First-principles data

Formula  Case  Functional  Remark  Result
the gas-phase ligand exchange SnCl4 + Ga(CH3)3 → Sn(CH3)Cl3 + Ga(CH3)2Cl  -  r2SCAN-D4//ωB97X-D3(BJ)  not checked against measurements  ΔH‡(298 K) relative to separated reactants on the singlet surface 8.3 kJ/mol
protolytic elimination of HF from MoClF5 + HCl to form MoCl2F4 in the gas phase  -  CCSD(T)//ωB97X-D3(BJ)  the same calculation in ωB97M-V missed its lab check on activation energies; its basis overbinds saddles with such heavy atoms, so the barrier is probably too low  ΔH‡(298 K) relative to separated reactants on the singlet surface 91.4 kJ/mol
gas-phase ligand exchange Cu(P(CH3)3)(acac) + BH3 → CuH(P(CH3)3) + BH2OC(CH3)(CHC(CH3)(O))  acac: acetylacetonate  PBE0-D3(BJ)//ωB97X-D3(BJ)  not checked against measurements  ΔH‡(298 K) relative to separated reactants on the singlet surface 12.4 kJ/mol
CuI + N2O → CuOI + N2 (O transfer, gas phase)  -  r2SCAN-D4//ωB97X-D3(BJ)  the same calculation in ωB97M-V missed its lab check on activation energies; spin-contaminated; a lower saddle may exist; a far lower saddle may exist  ΔH‡(298 K) relative to separated reactants on the singlet surface 54.1 kJ/mol
protolytic elimination of HCl from MoO2(OH)Cl + H2O to form MoO2(OH)2 in the gas phase  -  PW6B95-D3(BJ)//ωB97X-D3(BJ)  the same calculation in ωB97M-V missed its lab check on activation energies  ΔH‡(298 K) relative to separated reactants on the singlet surface 46.1 kJ/mol
gas-phase oxygen transfer Rh(hfac)(CO) + N2O → RhO(hfac)(CO) + N2  hfac: hexafluoroacetylacetonate  PW6B95-D3(BJ)//ωB97X-D3(BJ)  the same calculation in ωB97M-V missed its lab check on activation energies; a far lower saddle may exist  Δ‡H at 298 K (triplet PES, referenced to separated reactants) 116.3 kJ/mol
protolytic elimination of HCl from WCl5 + CH3CH2OH to form W(CH3CH2O)Cl4 in the gas phase  -  ωB97M-V//ωB97X-D3(BJ)  this method missed its lab check on activation energies; strong spin-orbit coupling is left out  Δ‡H at 298 K (doublet PES, referenced to separated reactants) -17.7 kJ/mol
SiH3N(CH3)2 + CF3 → SiH3N(CH2)(CH3) + CHF3 (abstraction, gas phase)  -  CCSD(T)//ωB97X-D3(BJ)  the same calculation in ωB97M-V missed its lab check on activation energies  Δ‡H at 298 K (doublet PES, referenced to separated reactants) 21.1 kJ/mol
gas-phase reaction of Rh(C2H4)2(acac) with SiH2Cl2 to give Rh(SiH2Cl)(C2H4)2(acac)Cl  acac: acetylacetonate  PW6B95-D3(BJ)//ωB97X-D3(BJ)  the same calculation in ωB97M-V missed its lab check on activation energies; part of the path wasn't followed, so the barrier may be higher  ΔH‡(298 K) relative to separated reactants on the singlet surface 62.7 kJ/mol
ligand-exchange pathway from AlH(CH3)2 + SiF4 to AlH(CH3)F + SiF3CH3 in the gas phase  -  PW6B95-D3(BJ)//ωB97X-D3(BJ)  not checked against measurements  ΔH‡(298 K) relative to separated reactants on the singlet surface 23.9 kJ/mol
gas-phase reaction Mo(N(CH3)2)4 + Si(NH2)4 → Mo(NHSi(NH2)3)(N(CH3)2)3 + HN(CH3)2  second reactant: a molecular model of an amino group; surface modeled: silicon nitride  PBE0-D3(BJ)//ωB97X-D3(BJ)  not checked against measurements; another of the model's groups binds in the highest saddle, which may lie too low  ΔH‡(298 K) relative to separated reactants on the singlet surface 34.2 kJ/mol
gas-phase abstraction MoHCp(CO)3 + Cl → MoCp(CO)3 + HCl  -  r2SCAN-D4//ωB97X-D3(BJ)  the same calculation in ωB97M-V missed its lab check on activation energies  Δ‡H at 298 K (doublet PES, referenced to separated reactants) -108.5 kJ/mol